Al/W co-doped tetragonal HfO2 (P42/nmc) with 12.5% Al and 6.25% W on the cation sites, stress-free, one quasi-random Hf26Al4W2O64 cell by DFT (LDA) (remark: the same calculation in r2SCAN+rVV10 missed its lab check; the tetragonal cell is distorted, and is tetragonal only on average) → energy relative to the polar Pca21 phase -36.8 meV per formula unit